Calculated properties

We ran PBEsol on Cr$_{4}$CoNiB$_{4}$ in Pmmm (-1% (100) biaxial strain) and found that its electronic DOS in a window of about ±0.2 eV centered on the Fermi energy is 0.665 states/eV per atom, its elastic strain energy is 2.603 meV atom⁻¹ and its mean in-plane normal stress in the tension-positive convention is -4.824 GPa.

When Ba3Zn2Pb2Ge2 in Cm is calculated with r2SCAN, the electronic DOS in a window of about ±0.2 eV centered on the Fermi energy is 0.203 states/eV per atom.

When Mo$_{3}$SiC in Cmcm is calculated with rVV10, the electronic DOS in a window of about ±0.2 eV centered on the Fermi energy is 0.690 states/eV per atom.

We ran AM05 on V$_{2}$Pt$_{3}$ in Cmcm and found that its electronic DOS in a window of about ±0.2 eV centered on the Fermi energy is 1.025 states/eV per atom.

We ran r2SCAN+SOC on Sc$_{4}$ZrN$_{5}$ in I4/m (-0.5% (100) biaxial strain) and found that its electronic DOS in a window of about ±0.2 eV centered on the Fermi energy is 0.141 states/eV per atom.

When PdPt$_{2}$Al in P4/mmm is calculated with HSE06, the electronic DOS in a window of about ±0.2 eV centered on the Fermi energy is 0.521 states/eV per atom and the average electron speed at the Fermi level is 5.835 10⁵ m/s.

When CaO$_{4}$ in P2/m is calculated with r2SCAN-L, the electronic DOS in a window of about ±0.2 eV centered on the Fermi energy is 0.947 states/eV per atom.

When Fe$_{9}$Pt in P-6m2 (using the Ru$_{9}$Pt cell parameters) is calculated with LAK, the electronic DOS in a window of about ±0.2 eV centered on the Fermi energy is 1.085 states/eV per atom, the spin polarization near E$_{F}$ is -75.62 % and the maximum local spin moment is 3.111 μ_B.

When Ta$_{7}$Mo in R-3m ([1-100] axis strained uniaxially by +1.2%) is calculated with PBEsol, the electronic DOS in a window of about ±0.2 eV centered on the Fermi energy is 1.134 states/eV per atom, the elastic strain energy is 1.431 meV atom⁻¹ and the uniaxial stress (tension positive) is 2.292 GPa.

We ran HSE06 on NbCo$_{4}$Pt in F-43m (+3% (001) biaxial strain) and found that its electronic DOS in a window of about ±0.2 eV centered on the Fermi energy is 0.354 states/eV per atom, its spin polarization near E$_{F}$ is -61.02 % and its maximum local spin moment is 2.120 μ_B.

We ran LDA on BaCoRhP2 in I-4m2 and found that its electronic DOS in a window of about ±0.2 eV centered on the Fermi energy is 0.770 states/eV per atom.

We ran LAK on SnSiP2 in I-42d and found that its electronic DOS in a window of about ±0.2 eV centered on the Fermi energy is 0.140 states/eV per atom.

When MnAu$_{6}$Ag$_{2}$ in C2/m (-2.4% (100) biaxial strain) is calculated with LDA, the electronic DOS in a window of about ±0.2 eV centered on the Fermi energy is 0.301 states/eV per atom and the maximum local spin moment is 4.089 μ_B.

When V$_{4}$IrNi$_{3}$ in R-3m is calculated with PBEsol, the electronic DOS in a window of about ±0.2 eV centered on the Fermi energy is 1.161 states/eV per atom, the spin polarization near E$_{F}$ is -18.41 % and the maximum local spin moment is 0.445 μ_B.

When HfFe$_{5}$ in F-43m (-2% (001) biaxial strain) is calculated with HSE06, the electronic DOS in a window of about ±0.2 eV centered on the Fermi energy is 0.223 states/eV per atom, the spin polarization near E$_{F}$ is 24.05 % and the maximum local spin moment is 3.128 μ_B.

When Pd$_{5}$Ni$_{4}$ in Immm ([100] axis strained uniaxially by -1%) is calculated with PBEsol, the electronic DOS in a window of about ±0.2 eV centered on the Fermi energy is 1.606 states/eV per atom, the spin polarization near E$_{F}$ is -74.87 %, the maximum local spin moment is 0.797 μ_B, the elastic strain energy is 0.867 meV atom⁻¹ and the uniaxial stress (tension positive) is -2.128 GPa.